{"formula": "the reaction HI* → H* + I* on Ru(0001) precovered with 11.8 O per nm²", "case": "1.02 nm² cell", "xc": "harmonic transition-state theory on r²SCAN+rVV10//rev-vdW-DF2", "remark": "the same calculation in rev-vdW-DF2 missed its lab check on clean surfaces' barriers; any barrier to entering the layer is left out; the saddle is mainly another motion than the bond's breaking", "log10(reaction probability per collision from the gas) at 300 °C, site blocking by the layer ignored": 0.0}
{"formula": "(CH3)3CNH2* → CH3C(CH2)(CH3)NH2* + H* on EtCp-precovered Mo(110) (2.3 EtCp/nm²)", "case": "1.75 nm² surface supercell", "xc": "harmonic transition-state theory on RPBE//rev-vdW-DF2", "remark": "any barrier to entering the layer is left out; may be too fast, as any rise to the separated fragments isn't counted", "log10(reaction probability per collision from the gas) at 300 °C, site blocking by the layer ignored": -20.0}
{"formula": "reaction IrCp(CO)2* → IrCp(CO)* + CO* on Ir(211) precovered with 7.7 O per nm²", "case": "1.82 nm² surface supercell", "xc": "harmonic transition-state theory on RPBE//rev-vdW-DF2", "remark": "may be too fast, as any rise to the separated fragments isn't counted", "log10(reaction probability per collision from the gas) at 300 °C, site blocking by the layer ignored": -15.4}
{"formula": "reaction Rh(CH2CHCHCH2)(Cp)* → Rh(CH2CHCHCH)(Cp)* + H* on Rh(111) precovered with 7.6 CO per nm²", "case": "1.57 nm² surface supercell", "xc": "harmonic transition-state theory on rev-vdW-DF2", "remark": "this method missed its lab check on clean surfaces' barriers; only an estimate, as no saddle converged; may be too fast, as any rise to the separated fragments isn't counted", "log10(reaction probability per collision from the gas) at 300 °C, site blocking by the layer ignored": 0.0}